r2SCAN meta-GGA gives monoclinic intermetallic U4Ni11Ga20 (C2/m, no. 12) a mean atoms-in-molecules (AIM) basin volume for U of 20.1 Å³, a mean atoms-in-molecules (AIM) basin volume for Ni of 13.8 Å³ and a mean atoms-in-molecules (AIM) basin volume for Ga of 14.9 Å³.
HSE06 hybrid DFT predicts that ZnTiO3 (R-3c) has a calculated direct band gap of 4.07 eV and a calculated band gap in the presence of spin-orbit coupling of 4.01 eV. Measurements on ZnTiO3 (R-3) find a band gap of 3.06 eV and a band gap of 3.1 eV.
r²SCAN + spin-orbit coupling predicts that monoclinic Cs2Li2CeS4 (cesium lithium cerium sulfide) (C2/m, no. 12) has a valence-band spin splitting of 0.00 meV, a spin-splitting coefficient αVB of 0.00 eV Å, a CB spin splitting of 0.00 meV and a CB spin-splitting coefficient α of 0.00 eV Å.
r²SCAN+rVV10 gives monoclinic RbBiBeS3 (rubidium bismuth beryllium sulfide) (P21/m, no. 11) an energy separation between the two highest valence bands of 0.09 eV.
r2SCAN meta-GGA predicts that monoclinic Sr2Co2CP2 (C2/m, no. 12) has an electronic density of states at the Fermi level N(EF) of 0.43 per eV per atom.
r2SCAN meta-GGA predicts that tetragonal Na3MnH8 (sodium manganese hydride) (I-42m, no. 121) has a hole eff. mass (ab plane) of 5.1 m_0.
r2SCAN meta-GGA gives orthorhombic intermetallic MgPd4Au (Cmmm, no. 65) a resistivity–mean free path product along the worst axis of 12.3 ×10⁻¹⁶ Ω m².
r2SCAN meta-GGA predicts that cubic La3As5O12 (I-43m, no. 217) has a ΔE_hull of 88 meV/atom, an E_coh of 5.27 eV per atom and a density ρ of 4.99 g/cm^3.